Calculated properties

When HCOCl → CHCl + O (gas phase) is calculated with PBE0-D3(BJ)//ωB97X-D3(BJ) (remark: not checked against measurements; a ground state's spin is unsure), the bond dissociation energy at 0 K is 7.84 eV.
When the gas-phase dissociation Ga(EtCp) → Ga + EtCp is calculated with CCSD(T)//ωB97X-D3(BJ) (remark: not checked against measurements), the bond dissociation energy at 0 K is 3.61 eV.
We ran PBE0-D3(BJ)//ωB97X-D3(BJ) on GeF(NH2)2 → GeF(NH2) + NH2 (gas phase) (remark: not checked against measurements) and found that its bond dissociation energy at 0 K is 1.41 eV.
We ran r2SCAN-D4//ωB97X-D3(BJ) on the gas-phase dissociation MoCpCl → MoCl + Cp (remark: not checked against measurements) and found that its bond dissociation energy at 0 K is 3.60 eV.